* cubic Ru7Co (Fm-3m): HSE03 calculated bandgap 0.00 eV
* monoclinic Ti5Cd2 (C2/m): LDA (remark: doubtful: it includes the strain energy of another functional's geometry) E_f -0.01 eV/atom
* Sr2AlTaO6 (P4/mmm), P4/mmm order with 67% unlike pairs: r2SCAN mean atomic volume 12.0 Å³/atom
* rhombohedral Pd3In2Sn3 (R-3m): SOGGA11 E_f -0.26 eV/atom
* Mn2Co3Ga (P-3m1): PBEsol+SOC calculated bandgap 0.00 eV
* rhombohedral Y3ScO6 (R-3), +1.5% (10-10) biaxial strain: HSE06 mean atomic volume 14.3 Å³/atom
* Hf5S2Se6Te2 (P3m1): r2SCAN+D3(BJ) N(E) within ~0.4 eV of E_F 0.178 states/eV per atom
* tetragonal GeSb2S4 (I-4m2): optB88-vdW lowest q = 0 optical phonon frequency ν_opt (minus sign if imaginary) -182.5 cm^-1